## La$_{2}$NiPtSi$_{4}$ in Amm2
r²SCAN results
electronic density of states at the Fermi level N(E$_{F}$): 0.50 per eV per atom

## Nd$_{2}$Cu$_{2}$Cd in Cmmm
r²SCAN results
electronic density of states at the Fermi level N(E$_{F}$): 0.79 per eV per atom

## Sc$_{2}$Ru$_{4}$Al$_{3}$ in P$\bar{3}$m1
r²SCAN results
electronic density of states at the Fermi level N(E$_{F}$): 0.44 per eV per atom

## Ba$_{2}$Ti$_{2}$O$_{5}$ in P4/mmm
r2SCAN+U results
electronic density of states at the Fermi level N(E$_{F}$): 0.13 per eV per atom

## Ba$_{7}$Ga(BO$_{3}$)$_{6}$ in R$\bar{3}$
r²SCAN results
electronic density of states at the Fermi level N(E$_{F}$): 0.39 per eV per atom

## DyGa$_{3}$ in P6$_{3}$/mmc
r²SCAN results
electronic density of states at the Fermi level N(E$_{F}$): 0.21 per eV per atom

## La$_{5}$CuAg$_{4}$ in P4/mmm
r²SCAN results
electronic density of states at the Fermi level N(E$_{F}$): 0.78 per eV per atom

## Tl$_{3}$PaPu$_{2}$Te$_{6}$ in C2/m
r2SCAN+rVV10 results
electronic density of states at the Fermi level N(E$_{F}$): 0.76 per eV per atom

## Sc$_{2}$Mg$_{2}$PtCuZn$_{2}$ in P$\bar{4}$m2
r²SCAN results
electronic density of states at the Fermi level N(E$_{F}$): 0.53 per eV per atom

## HgPd4F12 in I4/mmm
r²SCAN results
electronic density of states at the Fermi level N(E$_{F}$): 0.093 per eV per atom

## Sr$_{2}$Pd$_{6}$BAs in R$\bar{3}$m
r²SCAN results
electronic density of states at the Fermi level N(E$_{F}$): 0.48 per eV per atom

## Ru$_{2}$Te$_{3}$Se in Pm
r2SCAN+rVV10 results
electronic density of states at the Fermi level N(E$_{F}$): 0.24 per eV per atom

## La$_{2}$Zn$_{6}$Ga$_{3}$ in P$\bar{6}$2m
r²SCAN results
electronic density of states at the Fermi level N(E$_{F}$): 0.48 per eV per atom

## Chevrel-phase KMo$_{6}$S$_{8}$
r²SCAN results
electronic density of states at the Fermi level N(E$_{F}$): 0.52 per eV per atom

## SrRuRhP$_{2}$ in I$\bar{4}$m2
r²SCAN results
electronic density of states at the Fermi level N(E$_{F}$): 0.30 per eV per atom

## Y2Au2Bi in P4/mbm
r2SCAN+rVV10 results
electronic density of states at the Fermi level N(E$_{F}$): 0.44 per eV per atom

## Ti4AlGeC2 in P-6m2
r²SCAN results
electronic density of states at the Fermi level N(E$_{F}$): 0.38 per eV per atom

## La$_{2}$ScPd$_{4}$Ga$_{3}$ in P$\bar{4}$m2
r²SCAN results
electronic density of states at the Fermi level N(E$_{F}$): 0.65 per eV per atom

## CaAuIn$_{5}$ in P4/mmm
r²SCAN results
electronic density of states at the Fermi level N(E$_{F}$): 0.41 per eV per atom

## β-NbPt$_{3}$
r²SCAN results
electronic density of states at the Fermi level N(E$_{F}$): 0.40 per eV per atom

## Sr$_{2}$Ni$_{3}$ZnGe$_{4}$ in P$\bar{4}$m2
r²SCAN results
electronic density of states at the Fermi level N(E$_{F}$): 0.45 per eV per atom

## TaNb$_{2}$Ru$_{5}$B$_{2}$ in P4/mbm
r²SCAN results
electronic density of states at the Fermi level N(E$_{F}$): 0.19 per eV per atom

## BaIr2O6 in R3
r²SCAN results
electronic density of states at the Fermi level N(E$_{F}$): 0.29 per eV per atom

## WNi$_{12}$Sn$_{3}$ in P4/mmm
r²SCAN results
electronic density of states at the Fermi level N(E$_{F}$): 0.66 per eV per atom